Computed values

Compound  Space group  System  Method  Remark  Work function [eV]
Ta3Mo  C2/m  (100) surface, 13.8 Å film  r²SCAN+SOC  -  4.78
Fe2CoNi  R3m  (11-20) surface, 4.9 Å film  DFT-LDA  doubtful: the cells may differ in a second way, such as a distortion that only some of them made, so their differences needn't come from the stated change  4.06
RhScLaSi2  I-4m2  (100)-oriented surface, 4.2 Å film  r²SCAN+SOC  -  2.62
NaFeGe2O6  C2/c  (001) surface, 7.9 Å film  WC  not the ground state  6.13
Zn3CaGe2  C2/m  (100)-oriented surface, 21.5 Å film  DFT (PBEsol)  -  4.15
ZnAgHf  -  film with its surfaces parallel to the (11-20) planes, about 9 Å thick  r2SCAN meta-GGA  -  4.56
Sc5SiSe4  -  (100) film, about 9 Å thick ({310} on the underlying cubic axes), with S for the outermost Se  r2SCAN meta-GGA  -  2.92
Sc3AsTe  P21/m  (010)-oriented surface, 3.9 Å film  r2SCAN meta-GGA  -  3.36